zincblende silicon carbide, substitutional Nb impurity at the C site, charge state +3, Nb relaxed off-center, resembling an interstitial–vacancy pair
functional: PBEsol (partly with r2SCAN force constants) + T-matrix
remark: not checked against measurements; the defect's scattering is probably a little low; a charged defect's resonance can depend on the cell's size
lowest phonon scattering resonance frequency (sharp or broad) from phase-shift analysis: 4.4 THz

rhodium aluminide (space group Pm-3m, no. 221), randomly distributed substitutional Ni on Rh sites, c = 11.8/100 per lattice site, or 24% relative to Rh sites only
functional: r2SCAN on PBEsol geometries
N(E_F): 0.41 states/(eV atom)

shorted Hf0.5Zr0.5O2-based FeCAP (Pca21 phase, (001) orientation) with CoSi2(001) electrodes terminated by silicon, 8 cation planes thick, ordered alloy, fluorite-type CoSi2 strained to fit the film, abrupt single-domain model, polarization counted from cubic fluorite, with 1/2 O removed for each outermost cation at its top interface, polarized away from the top interface
functional: LDA on r2SCAN+rVV10 geometries
remark: not checked against measurements; the electrode is strained by up to 5.1%
shift in the top-electrode electron injection barrier, referenced to the stoichiometric interface: 0.22 eV

diamond cubic silicon (space group Fd-3m, no. 227), pair made of Sb on a lattice site and the N interstitial, ground-state structure at each charge state q
functional: HSE06
ε(+2/+1) − E_VBM at ΔV/V = -1.5% (hydrostatic): 0.153 eV
ε(+2/+1) − E_VBM at ΔV/V = +1.5% (hydrostatic): 0.181 eV
charge transition level ε(+2/+1) relative to the VBM at -2% biaxial strain in the (001) plane, most favorable defect orientation: 0.037 eV
charge transition level ε(+2/+1) relative to the VBM at +2% biaxial strain in the (001) plane, most favorable defect orientation: 0.031 eV
thermodynamic transition level (+2/+1) relative to the valence band maximum, uniaxial stress along [110] giving -1% strain, energetically preferred orientation: 0.097 eV
thermodynamic transition level (+2/+1) relative to the valence band maximum, uniaxial stress along [110] giving +1% strain, energetically preferred orientation: 0.140 eV

polar orthorhombic (Pca21) HfO2 with Sr on 6.25% of the cation sites and Mo on 6.25% of the cation sites, stress-free, one quasi-random Hf28Sr2Mo2O64 cell, uniform polarization reversal through the tetragonal structure
functional: PBEsol
remark: not checked against measurements
activation barrier for ferroelectric switching: 26.0 meV per formula unit
reaction energy of polarization switching, E_final − E_initial, without dopant rearrangement: -11.5 meV per formula unit
P_s = ΔP/2 along the c axis: 51.6 μC/cm²

antimony in place of an tantalum atom in amorphous Cu50Ta50, arithmetic mean over sites
functional: r2SCAN
remark: not checked against measurements; a learned potential made the glass; only 2 sites gave a value
substitution energy with bulk Sb and bulk Ta as reference states: 0.13 eV

surface reaction WO(C6H6)_ads → W(C6H6)_ads + O_ads on single-crystal W(110)
functional: r2SCAN+rVV10//rev-vdW-DF2
remark: this method puts whole depositions too far uphill; an adsorbate's ring lies on the surface, and has nearly left its metal
surface reaction energy ΔE, each adsorbate in its own cell: -0.02 eV

amorphous Ga-Zn mixed oxide with a molar Ga-to-Zn ratio of 1:5, O atom (bonded to 4 Zn; 2.73 Å from the defect) at an O vacancy with one H 2.6 Å away (charge -1; as H on metal; the missing O was bonded to 1 Ga and 2 Zn; the metals nearest to the vacant site are Zn at 1.4 Å, Zn at 1.5 Å, Zn at 1.8 Å, Ga at 2.5 Å and Zn at 2.9 Å)
functional: r2SCAN
remark: such values missed their lab check; a learned potential made the glass; it may ionize in a larger cell; metals trap two of the electrons, and in HSE06 such forms are almost never as stable as charge +1
oxygen-17 quadrupolar coupling C_Q: 3.55 MHz
EFG asymmetry parameter η: 0.50

adsorbate-free Cu (111) facet, W atom (in C5O5W; bonded to 5 C, and to 2 Cu of the surface) of the adsorbed product of the step W(CO)6 → W(CO)5* + CO*, coverage = 1.14/nm2
functional: r2SCAN+rVV10
remark: the product may have lower forms
shortest W–C bond: 1.99 Å
longest W–C bond: 2.06 Å
shortest W(adsorbate)–Cu(surface) bond length: 2.67 Å
d_max(W–Cu) to the surface: 2.68 Å
height h above the top non-H atom of the adsorbate-free slab: 2.3 Å

alpha-aluminum oxide, pair made of a substitutional Ca impurity at the Al site and a substitutional Hf impurity at the Al site, +1 charge state, S = 1/2, symmetry close to C1
functional: r2SCAN on HSE06 geometries
spin population summed over all Al atoms: -0.01 electrons
spin population summed over all Ca atoms: 0.02 electrons
spin population summed over all Hf atoms: 0.00 electrons
spin population summed over all O atoms: 1.00 electrons

ruthenium metal (space group P63/mmc, no. 194), cleavage along a (0001) plane doped with Ta at Ru sites, 1 Ta per 2 primitive in-plane unit cells (planar density 7.9 × 10¹⁴ cm⁻²), electrically neutral cell, fracture plane between layers initially 2.13 Å apart
functional: r2SCAN+rVV10 on r2SCAN geometries
remark: not checked against measurements
ideal work of separation to form two relaxed surfaces: 6.38 J/m^2

amorphous Ga2O3, metal with a share of the trapped electrons at interstitial H (charge -1; with two electrons trapped on metals)
functional: r2SCAN ΔSCF
remark: not checked against measurements; a learned potential made the glass; some sites may ionize in a larger cell; most sites include a lasting rearrangement of the glass
Ga 2p XPS BE shift variability between sites where the probed atom is Ga (1 SD, n = 60): 0.33 eV

zincblende gallium(III) phosphide (space group F-43m, no. 216), P antisite on the Ga site, charge +1, Td symmetry, local vibrational mode: the highest of 2, mostly of atoms other than the defect's P, in a phonon gap
functional: RPBE at r2SCAN's lattice
remark: its lab check passed, but had no case like this; the cell may be too small
vibrational wavenumber in the harmonic approximation using a cell with 64 sites and a single k point: 282 cm⁻¹

titanium (space group P63/mmc, no. 194), N_i migration, (001) in-plane, fastest direction overall, N2 gas at 1 bar, extrapolated from infinite dilution assuming no compound forms
functional: PBEsol + harmonic transition-state theory on rescaled r2SCAN geometries and vibrations
remark: the same calculation in r2SCAN missed its lab check on diffusivities; beyond the dilute limit, so only a formal value
log₁₀ of the permeability Φ (atoms m⁻¹ s⁻¹) at 100 °C: 42.7
log₁₀ of the permeability Φ (atoms m⁻¹ s⁻¹) at 400 °C: 32.0
log₁₀ of the permeability Φ (atoms m⁻¹ s⁻¹) at 800 °C: 27.1

ordered In0.25Al0.75As (space group P-43m, no. 215), substitutional Re impurity at the Al site, chemically ordered alloy
functional: r2SCAN with HSE06 band edges
ZPL energy for electron capture by the +1 charge state: 1.34 eV
Franck-Condon shift d_FC for capture of an electron by a center of charge +1: 0.09 eV
FWHM at 300 K of the luminescence from electron capture by a centre of charge +1: 0.16 eV

H interstitial near the Si(001) interface with Si4O5N2, on the a-Si4O5N2 side, 4.3 Å from interface 1, bonds: 1 N at charge +1, 1 Si at charge -1
functional: r2SCAN
remark: one site in one model; one charge is only metastable; its depth differs with its charge; the same calculation in HSE06 missed its lab check
thermodynamic transition level ε(+1/0) relative to the Si valence band maximum: 1.31 eV

monolayer MoS2 with O substituting for S at 8.6 per nm², recoil ejection of MoO from the surface, collective outward-normal kick to MoO including bridging ligands, 3 Mo-S, 2 Mo-O and 2 O-Mo surface bonds, Mo 1.63 Å below the highest atom, 1.40 nm² cell, 0 K
functional: r2SCAN molecular dynamics
remark: not checked against measurements; it probably has to squeeze past another atom; the threshold for a recoil of one of its atoms alone could be quite different
recoil energy threshold: 17.8 eV
recoil-threshold to frozen-atom-removal energy ratio: 1.24

β-silicon nitride (space group P63/m, no. 176), Zn interstitial, neutral charge state, defect density 1×10²⁰ cm⁻³
functional: r2SCAN + T-matrix and Boltzmann transport
remark: this method missed its lab check; this method makes the pure crystal's conductivity far too high; rough, as an atom is too loosely held to be harmonic
κ_L (⊥ c, 300 K): 82.8 W/(m·K)
phonon thermal conductivity parallel to the c-axis at T = 300 K: 185 W/(m·K)

AlAu (space group P21/m, no. 11), pair made of the O interstitial and an Al vacancy, Al vacancy at Wyckoff 2e, nearest Au neighbor at 2.61 Å, β = 92°
functional: RPBE
remark: not checked against measurements; a lower pair with a displaced host atom isn't counted; only metastable, as the same atoms are lower as a pair
formation energy relative to the most stable O site in the extreme Au-rich limit, where a native defect has zero formation energy: 0.97 eV
formation energy relative to the most stable O site in the extreme Al-rich limit, where a native defect has zero formation energy: 2.70 eV
defect formation energy relative to the lowest-energy O site, with chemical potentials halfway between their extremes: 1.83 eV

interstitial Zn near the interface of amorphous SiO2 on amorphous InGaZnO4 (model 2), d = 0.7 Å from interface 1 into a-SiO2, bonding: 4 O (q = +2), 4 O (q = 0)
functional: HISS
remark: one site in one model; a metastable level in HSE06; includes a wider rearrangement of the stack; not converged with the cell's size; the same calculation in HSE06 missed its lab check
+2/+1 CTL referenced to the VBM of amorphous InGaZnO4: 3.50 eV
+1/0 CTL referenced to the VBM of amorphous InGaZnO4: 2.56 eV

F interstitial in amorphous In-Ga-Zn-O (In:Ga:Zn = 5:1:3)
functional: HISS
remark: a learned potential made the glass; not checked against measurements; a lower hop is often missed; one hop doesn't show how mobile it is
σ over sites of the minimum single-hop migration barrier, F at q = -1: 0.44 eV

monoclinic hafnia (space group P21/c, no. 14), pair made of a substitutional N impurity at the O site and a substitutional Zr impurity at the Hf site, charge +2, spin 1/2, on the O site with 3 Hf at a mean 2.08 Å, about C1 symmetry, nucleus: Zr with 6 O at 2.04 to 2.28 Å and 1 N at 2.15 Å, part of the defect, 2.15 Å from the atom with the most spin
functional: PBEsol on HSE06 geometries
remark: the isotropic part is numerically unsure by about 3 MHz; the isotropic part lacks core polarization
a_iso(⁹¹Zr): 2.53 MHz

hafnium diboride (space group P6/mmm, no. 191), substitutional Ir impurity at the Hf site, rich limits from the elemental reference phases or the onset of spontaneous vacancy formation, neglecting secondary compound phases
functional: optB86b-vdW on r2SCAN geometries
remark: not checked against measurements; may not be converged with the cell's size
heat of solution of bulk iridium at the Hf-rich limit: 5.51 eV
heat of solution of bulk iridium at the B-rich limit: 2.39 eV

In on Hf's site near the interface of amorphous HfO2 on amorphous In3GaZn2O8, 0.7 Å into the amorphous HfO2 from interface 2, at a site bonded to 8 O, Fermi level at the VBM of amorphous In3GaZn2O8, against tetragonal In and hcp Hf
functional: HSE06
remark: one site in one model; includes a wider rearrangement of the stack; a hybrid's energy for a metal is a doubtful reference; not checked against measurements
formation energy, charge state +1: 6.81 eV

HfSiO4 (space group I41/amd), Co on Hf's site, charge -1, spin 2, about C2v symmetry, nucleus: Hf with 8 O at 2.10 to 2.28 Å, 3.49 Å from the atom with the most spin, mean of 2 alike
functional: HSE06
remark: hardly checked against measurements for such a metal; the isotropic part lacks core polarization
hafnium-177 hyperfine interaction tensor eigenvalue closest to zero: -1.18 MHz
¹⁷⁷Hf principal hyperfine coupling constant (middle by magnitude): -1.27 MHz
largest-magnitude principal value of the ¹⁷⁷Hf hyperfine tensor: -1.49 MHz

amorphous InGaZnO_x (In/Ga/Zn molar ratio 5/1/6), O atom (bonded to 2 In and 1 Ga; 1.80 Å from the defect) at interstitial H (charge +1; as a hydroxyl; nearest metals Ga at 2.4 Å, In at 2.6 Å, Zn at 2.9 Å, In at 3.1 Å and In at 3.2 Å)
functional: HSE06 on r2SCAN geometries
remark: such values missed their lab check; a learned potential made the glass
oxygen-17 quadrupolar coupling C_Q: 4.25 MHz

interstitial F in amorphous In-Ga-Zn oxide (In:Ga:Zn = 1:1:4)
functional: HSE06
remark: a learned potential made the glass; not checked against measurements; a lower hop is often missed; one hop doesn't show how mobile it is
σ over sites of the minimum single-hop migration barrier, F at q = -1: 0.33 eV

hydroxylated rutile SnO2(110), with 4.7 terminal OH and 4.7 bridging OH per nm², reaction O-SnI3* + H2O → O-SnI2(OH)* + HI (co-reactant's ligand exchange; following O-H* + SnI4 → O-SnI3* + HI; the grafted Sn is bonded to one O and one OH of the surface), 1.29 nm² cell
functional: transition-state theory on rev-vdW-DF2//r2SCAN+rVV10
remark: r2SCAN+rVV10 missed its lab check on barriers; sensitive to the slab's thickness; the products lie above the transition state; the saddle may be that of another motion
log10 of the barrier-crossing rate in s⁻¹ per vacant site from the gas phase at 100 °C and 1 Torr: -3.5
log10 of the barrier-crossing rate in s⁻¹ per vacant site from the gas phase at 200 °C and 1 Torr: -2.0
log10 of the barrier-crossing rate in s⁻¹ per vacant site from the gas phase at 300 °C and 1 Torr: -1.1
log10 of the barrier-crossing rate in s⁻¹ per vacant site from the gas phase at 400 °C and 1 Torr: -0.4
log_10 k(100 °C) for barrier crossing by the adsorbed reactant (k in s⁻¹): -0.2
log_10 k(200 °C) for barrier crossing by the adsorbed reactant (k in s⁻¹): 2.8

amorphous InGaZnO4 with 6.9 OH per nm², band of the Ga-O stretch of OH bonded to Ga and In (2 modes per cell) at the reacting site after the step O-GaMe2* + H2O → O-GaMe(OH)* + CH4 (earlier: GaMe3 binds at O-H and loses Me as CH4), 1.2 nm² cell
functional: r2SCAN+rVV10
remark: such values missed their lab check in r2SCAN+rVV10; one small patch, and a learned potential made the glass; the product may have lower forms
harmonic vibrational frequency (intensity-weighted average): 532 cm⁻¹
harmonic freq. (deuterated, H → D): 512 cm⁻¹

HCHO(a) → HCO(a) + H(a) on Ti5Si3(0001)-Si/Ti
functional: harmonic transition-state theory on r2SCAN+rVV10//rev-vdW-DF2
remark: the same calculation in rev-vdW-DF2 missed its lab check on barriers; run without spin, with rev-vdW-DF2's change with spin added; the program warned about an electronic state
log10 of the forward rate constant in s⁻¹ at 200 °C: 4.8
log10 of the forward rate constant in s⁻¹ at 300 °C: 6.3
log10 of the forward rate constant in s⁻¹ at 400 °C: 7.3
lg(k_rev/s⁻¹) at 300 °C, site-normalised, unit coverages: -5.4
log10 of the reaction probability per incident gas molecule at 300 °C: 0.0

wurtzite gallium(III) nitride (space group P63mc, no. 186), pair made of a substitutional Cd impurity at the Ga site and the Li interstitial, charge +1, spin 1/2, about Cs symmetry, nucleus: Cd with 4 N at 2.10 to 2.21 Å and 1 Li at 2.40 Å, part of the defect, 2.19 Å from the atom with the most spin
functional: PBEsol on HSE06 geometries
remark: the isotropic part lacks core polarization
¹¹¹Cd isotropic hyperfine coupling constant: 110 MHz
axial hyperfine parameter b of ¹¹¹Cd (defined by A∥ = a + 2b): -24.3 MHz

w-aluminum nitride, pair made of a substitutional Be impurity at the Al site and a substitutional Ga impurity at the Al site, charge -1, atom: N with 1 Be at 1.82 Å, 2 Al at 1.86 Å and 1 Ga at 1.93 Å, 1.8 Å from the defect
functional: HSE06 ΔSCF on r2SCAN geometries
remark: such values missed their lab check
N 1s core-level shift relative to the perfect crystal: -0.86 eV